Compound & Symmetry & Case & Functional & DOS within ~0.2 eV of E$_F$ [states/eV per atom] \\
\hline
cubic Ti$_2$MoAu & Fm-3m, No. 225 & (110)-oriented surface, 11.1 Å thin film & optB88-vdW & 0.870 \\
orthorhombic Pt$_3$Au & Pmmm, No. 47 & (110)-oriented surface, 11.4 Å thin film & AM05 & 1.619 \\